Calculations on a Ga atom (bonded to 4 O and 1 H; to 4 O without the defect; 1.86 Å from the defect) at an O vacancy holding one H (charge +1; as H on metal; the missing O was bonded to 2 Ga and 1 Zn; nearest metals Ga at 1.8 Å, Ga at 1.9 Å, Zn at 2.6 Å, Zn at 2.9 Å and Ga at 3.3 Å) in amorphous gallium-zinc oxide (1:1 Ga:Zn) with LAK on r²SCAN geometries (remark: such values missed their lab check; a learned potential made the glass) yield a quadrupole coupling C_Q of ⁷¹Ga of -22.2 MHz.

With DFT (r2SCAN), we obtain for a Ga atom (bonded to 4 O and 1 H; to 5 O without the defect; 1.93 Å from the defect) at interstitial H (charge -1; as H on metal; nearest metals Ga at 1.6 Å, Ga at 1.9 Å, Ga at 2.6 Å, Ga at 2.9 Å and Ga at 3.0 Å) in amorphous indium-gallium oxide (1:5 In:Ga) (remark: such values missed their lab check; a learned potential made the glass; usually not the lowest form at this charge) a quadrupole coupling C_Q of ⁷¹Ga of 20.1 MHz and a field-gradient asymmetry η of 0.13.

With DFT (r2SCAN), we obtain for a Ga atom (with a share of the trapped electrons; neighbours O at 1.89, 1.93 and 1.94 Å; nearest metal Zn at 2.47 Å; 1.49 Å from the defect) at an O vacancy (charge 0; the missing O was bonded to 1 Ga and 2 Zn; nearest metals Ga at 1.5 Å, Zn at 1.5 Å, Zn at 2.1 Å, Ga at 3.2 Å and Zn at 3.4 Å) in amorphous gallium-zinc oxide (1:2 Ga:Zn) (remark: such values missed their lab check; a learned potential made the glass; the sign means little, as η is near 1) a quadrupole coupling C_Q of ⁷¹Ga of 17.5 MHz and a field-gradient asymmetry η of 0.88.

With LAK on r²SCAN geometries, we obtain for a Ga atom (bonded to 5 O; 3.77 Å from the defect) at interstitial H (charge -1; as a hydroxyl; nearest metals Ga at 2.4 Å, Ga at 2.6 Å, Ga at 3.0 Å, Ga at 3.4 Å and Ga at 3.4 Å) in am-Ga₂O₃ (remark: such values missed their lab check; a learned potential made the glass; metals trap two of the electrons; includes a lasting rearrangement of the glass) a quadrupole coupling C_Q of ⁷¹Ga of -28.4 MHz.

Calculations on a Ga atom (bonded to 5 O; 3.32 Å from the defect) at an O vacancy holding one H (charge -1; as H on metal; the missing O was bonded to 1 In and 2 Ga; nearest metals In at 1.7 Å, Ga at 1.9 Å, Ga at 1.9 Å, Ga at 3.2 Å and Ga at 3.6 Å) in non-crystalline In–Ga–Zn oxide with [In]:[Ga]:[Zn] = 1:4:1 with LAK on r²SCAN geometries (remark: such values missed their lab check; a learned potential made the glass; metals trap two of the electrons, and in HSE06 such forms are almost never as stable as charge +1; the sign means little, as η is near 1) yield a quadrupole coupling C_Q of ⁷¹Ga of -14.3 MHz.

Calculations on a Ga atom (bonded to 4 O; 3.94 Å from the defect) at interstitial H (charge +1; as a hydroxyl; nearest metals Ga at 2.3 Å, Zn at 2.4 Å, Ga at 2.5 Å, Ga at 2.5 Å and Zn at 2.6 Å) in amorphous Ga-Zn oxide (Ga:Zn = 2:1) with HSE06 on r²SCAN geometries (remark: such values missed their lab check; a learned potential made the glass) yield a quadrupole coupling C_Q of ⁷¹Ga of -23.0 MHz.

Calculations on a Ga atom (bonded to 4 O; 3.83 Å from the defect) at an O vacancy with one H 2.9 Å away (charge -1; as H on metal; the missing O was bonded to 3 In; the metals nearest to the vacant site are In at 1.9 Å, In at 1.9 Å, In at 2.0 Å, Zn at 2.9 Å and Ga at 3.5 Å) in melt-quenched amorphous InGaZnO₄ (quench rate 3 K/ps) with LAK on r²SCAN geometries (remark: such values missed their lab check; a learned potential made the glass; metals trap two of the electrons, and in HSE06 such forms are almost never as stable as charge +1; includes a lasting rearrangement of the glass) yield a quadrupole coupling C_Q of ⁷¹Ga of -17.7 MHz.

Calculations on a Ga atom (bonded to 5 O; 3.75 Å from the defect) at an O vacancy with one H 2.6 Å away (charge -1; as H on metal; the missing O was bonded to 2 In and 1 Ga; the metals nearest to the vacant site are In at 1.4 Å, In at 1.9 Å, Ga at 2.2 Å, In at 3.4 Å and In at 3.4 Å) in amorphous indium-gallium oxide (2:1 In:Ga) with HSE06 on r²SCAN geometries (remark: such values missed their lab check; a learned potential made the glass; metals trap two of the electrons, and in HSE06 such forms are almost never as stable as charge +1) yield a quadrupole coupling C_Q of ⁷¹Ga of 27.9 MHz.

With DFT (r2SCAN), we obtain for a Ga atom (bonded to 5 O; 2.43 Å from the defect) at an O vacancy (charge +2; the missing O was bonded to 1 In and 2 Ga; nearest metals In at 2.2 Å, Ga at 2.4 Å, Ga at 2.8 Å, Ga at 2.9 Å and Zn at 3.0 Å) in amorphous In-Ga-Zn oxide (In:Ga:Zn = 1:3:2) (remark: such values missed their lab check; a learned potential made the glass) a quadrupole coupling C_Q of ⁷¹Ga of 22.9 MHz and a field-gradient asymmetry η of 0.32.

With HSE06 on r²SCAN geometries, we obtain for a Ga atom (bonded to 5 O; 2.56 Å from the defect) at interstitial H (charge -1; as a hydroxyl; nearest metals Ga at 2.6 Å, In at 2.7 Å, In at 2.8 Å, In at 3.0 Å and In at 3.4 Å) in non-crystalline In–Ga–Zn oxide with [In]:[Ga]:[Zn] = 3:2:1 (remark: such values missed their lab check; a learned potential made the glass; it may ionize in a larger cell; metals trap two of the electrons, and in HSE06 such forms are almost never as stable as charge +1) a quadrupole coupling C_Q of ⁷¹Ga of -28.4 MHz.

With r²SCAN with semicore states, we obtain for a Ga atom (bonded to 4 O at 1.85 to 1.86 Å) in amorphous gallium-zinc oxide (5:1 Ga:Zn) (non-defective cell, melt-quench realization 7) (remark: such values missed their lab check; a learned potential made the glass) a quadrupole coupling C_Q of ⁷¹Ga of -10.3 MHz.

Calculations on a Ga atom (neighbours O at 1.87, 1.92, 2.13 and 2.18 Å; H at 1.55 Å; nearest metal Ga at 2.87 Å; 1.55 Å from the defect) at an O vacancy holding one H (charge +1; as H on metal; the missing O was bonded to 2 In and 1 Ga; nearest metals Ga at 1.9 Å, In at 2.7 Å, Ga at 3.0 Å, Ga at 3.2 Å and In at 3.2 Å) in amorphous indium-gallium oxide (1:2 In:Ga) with DFT (r2SCAN) (remark: such values missed their lab check; a learned potential made the glass) yield a quadrupole coupling C_Q of ⁷¹Ga of -39.6 MHz and a field-gradient asymmetry η of 0.47.

With HSE06 on r²SCAN geometries, we obtain for a Ga atom (bonded to 4 O; 3.44 Å from the defect) at an O vacancy holding one H (charge -1; as H on metal; the missing O was bonded to 4 In; nearest metals In at 1.8 Å, In at 2.1 Å, In at 2.5 Å, In at 2.5 Å and Ga at 3.4 Å) in non-crystalline In–Ga–Zn oxide with [In]:[Ga]:[Zn] = 4:1:1 (remark: such values missed their lab check; a learned potential made the glass; it may ionize in a larger cell; metals trap two of the electrons, and in HSE06 such forms are almost never as stable as charge +1) a quadrupole coupling C_Q of ⁷¹Ga of 11.1 MHz.

With DFT (r2SCAN), we obtain for a Ga atom (bonded to 5 O; 2.06 Å from the defect) at an O vacancy (charge +2; the missing O was bonded to 1 In and 2 Ga; nearest metals Ga at 2.1 Å, In at 2.3 Å, Ga at 2.4 Å, Ga at 3.0 Å and In at 3.5 Å) in amorphous indium-gallium oxide (1:1 In:Ga) (remark: such values missed their lab check; a learned potential made the glass) a quadrupole coupling C_Q of ⁷¹Ga of 12.3 MHz and a field-gradient asymmetry η of 0.28.

Calculations on a Ga atom (with a share of the trapped electrons; neighbours O at 1.89, 1.92 and 1.93 Å; nearest metal Zn at 2.37 Å; 3.08 Å from the defect) at an O vacancy holding one H (charge -1; as H on metal; the missing O was bonded to 2 Ga and 2 Zn; nearest metals Zn at 1.8 Å, Zn at 2.2 Å, Ga at 2.7 Å, Ga at 3.1 Å and Ga at 3.4 Å) in non-crystalline In–Ga–Zn oxide with [In]:[Ga]:[Zn] = 1:3:6 with HSE06 on r²SCAN geometries (remark: such values missed their lab check; a learned potential made the glass; it may ionize in a larger cell; metals trap two of the electrons, and in HSE06 such forms are almost never as stable as charge +1) yield a quadrupole coupling C_Q of ⁷¹Ga of -23.0 MHz and a field-gradient asymmetry η of 0.35.

Calculations on a Ga atom (bonded to 5 O; 3.97 Å from the defect) at an O vacancy (charge 0; the missing O was bonded to 2 In and 2 Ga; nearest metals Ga at 1.6 Å, In at 2.0 Å, In at 2.2 Å, Ga at 2.2 Å and Zn at 3.5 Å) in amorphous In-Ga-Zn oxide (In:Ga:Zn = 2:3:1) with LAK on r²SCAN geometries (remark: such values missed their lab check; a learned potential made the glass) yield a quadrupole coupling C_Q of ⁷¹Ga of 17.8 MHz.

With DFT (r2SCAN), we obtain for a Ga atom (bonded to 4 O; 2.89 Å from the defect) at an O vacancy with one H 2.4 Å away (charge -1; as H on metal; the missing O was bonded to 2 In, 1 Ga and 1 Zn; the metals nearest to the vacant site are In at 1.5 Å, In at 1.8 Å, Zn at 2.6 Å, Ga at 2.9 Å and Zn at 3.7 Å) in amorphous In-Ga-Zn oxide (In:Ga:Zn = 5:1:3) (remark: such values missed their lab check; a learned potential made the glass; it may ionize in a larger cell; metals trap two of the electrons, and in HSE06 such forms are almost never as stable as charge +1) a quadrupole coupling C_Q of ⁷¹Ga of 19.9 MHz and a field-gradient asymmetry η of 0.79.

Calculations on a Ga atom (bonded to 4 O at 1.83 to 1.91 Å) in amorphous In-Ga-Zn oxide (In:Ga:Zn = 3:1:1) (defect-free, quenched sample 5) with r²SCAN with semicore states (remark: such values missed their lab check; a learned potential made the glass) yield a quadrupole coupling C_Q of ⁷¹Ga of -19.4 MHz.

With LAK on r²SCAN geometries, we obtain for a Ga atom (bonded to 4 O; to 5 O without the defect; 2.41 Å from the defect) at an O vacancy (charge +2; the missing O was bonded to 1 In, 1 Ga and 2 Zn; nearest metals Zn at 2.1 Å, Zn at 2.3 Å, In at 2.4 Å, Ga at 2.4 Å and Zn at 3.3 Å) in non-crystalline In–Ga–Zn oxide with [In]:[Ga]:[Zn] = 2:1:3 (remark: such values missed their lab check; a learned potential made the glass) a quadrupole coupling C_Q of ⁷¹Ga of -14.4 MHz.

Calculations on a Ga atom (bonded to 5 O; 2.99 Å from the defect) at interstitial H (charge -1; as a hydroxyl; nearest metals In at 2.6 Å, In at 2.6 Å, Ga at 2.7 Å, Ga at 2.8 Å and Ga at 3.0 Å) in non-crystalline In–Ga–Zn oxide with [In]:[Ga]:[Zn] = 1:2:1 with HSE06 on r²SCAN geometries (remark: such values missed their lab check; a learned potential made the glass; metals trap two of the electrons, and in HSE06 such forms are almost never as stable as charge +1; includes a lasting rearrangement of the glass) yield a quadrupole coupling C_Q of ⁷¹Ga of 4.9 MHz.